Simulation summary

beta-platinic oxide / r2SCAN with spin–orbit coupling (remark: The undoped crystal's own electrons and holes change the coefficient by 10 μV/K or more up to 10¹⁸ per cm³ at 600 K and up to 10²⁰ at 900 K, and the second set's often at heavier doping and lower temperature too. Those values, of which some even have their sign reversed, hang on the gap, and on giving electrons and holes the same relaxation time. r2SCAN usually makes a gap too narrow. HSE06 gives these bands a gap of 2.04 eV) / intrinsic σ/τ at 600 K: 0.0097 ×10¹⁸ per Ω m s / intrinsic σ/τ at 900 K: 0.26 ×10¹⁸ per Ω m s
Li2Si2O5 (space group Pbcn), at 300 K / r²SCAN / phonon frequency below which 50% of the heat is carried for a grain size of 100 nm: 108 cm⁻¹ / phonon frequency below which 90% of the heat is carried for a grain size of 100 nm: 306 cm⁻¹
orthorhombic CoMnGe / r²SCAN / thermal pressure coefficient along the a axis at room temperature: 4.6 MPa/K / thermal pressure coefficient along the b axis at room temperature: 5.5 MPa/K / c-axis thermal pressure coefficient at room temperature: 5.9 MPa/K
cubic strontium difluoride (space group Fm-3m), electrons / HSE06 with spin–orbit coupling / thermoelectric power (TEP) at room temperature with doping of 1e+18 per cubic centimetre: -410 uV/K / thermoelectric power (TEP) at room temperature with doping of 1e+19 per cubic centimetre: -218 uV/K / thermoelectric power (TEP) at room temperature with doping of 1e+20 per cubic centimetre: -71 uV/K